Simulation summary

Within PBEsol, a rutile cell of 8 TiO₂ formula units with 4 Ti replaced with Al and 2 O atoms removed (lowest arrangement found, stress-free) (remark: not checked against measurements; the rutile cell is probably only metastable) is found to have an energy relative to 0.5 rutile TiO2 + 0.25 corundum Al2O3 of 377.1 meV per formula unit.